formula	space group	functional	magnetic moment per atom [μB per atom]
Cu1 In1 Se3 U1	Cmcm	r2SCAN+rVV10	0.00
Cr1 Li3 Np2 Se6	C2/m	r²SCAN	0.92
C6H12CaCoO12	C2/c	r2SCAN+U+rVV10	0.00
In3 Sn1 Ti12	Pmmm	r²SCAN	0.87